Simulation summary

r²SCAN+rVV10 gives the reaction Hf(MeCp)2Me(OMe) → Hf(MeCp)2(OMe)* + Me* (Hf(MeCp)2Me(OMe) = methoxo(methyl)bis(methylcyclopentadienyl)hafnium) on bare NiAl(110) surface (0.92 nm² cell) a d$_{TS}$(Hf–C) of the bond cleaved in the reaction of 3.18 Å and a lower bound on the saddle-point imaginary frequency of 79 1/cm.